Simulation summary

wurtzite AlN in P63mc, vacancy of N, charge 0, spin 1/2, about Cs symmetry, nucleus: Al with 3 N at 1.89 to 1.93 Å, 3.12 Å from the atom with the most spin, mean of 3 alike; DD-PBE0 on HSE06 geometries; e²qQ/h of ²⁷Al 7.22 MHz; atomic spin population (Voronoi partitioning) 0.153 electrons
α-Al2O3 in No. 167, vacancy-germanium pair (VO–GeAl), charge 0, spin 1/2, about C1 symmetry, nucleus: Al with 5 O at 1.85 to 1.97 Å, 2.91 Å from the atom with the most spin; DD-PBE0 on HSE06 geometries (remark: the sign means little, as η is near 1); e²qQ/h of ²⁷Al 2.16 MHz